Calculated properties

Hf$_2$YB$_6$ (#191)
functional: DFT-r2SCAN
incompressibility: 224 GPa

TbCuAsO (P4/nmm)
functional: DFT-HSE06
remark: 4f levels left out
theoretical bandgap energy: 0.00 eV